Calculated properties

Q: What does r2SCAN meta-GGA give for cubic AlMgSr2 (No. 225)?
A: The CIE 1976 lightness is 85, the CIE 1976 a* coordinate is -7, the CIE b* is 1 and the chroma C* is 7.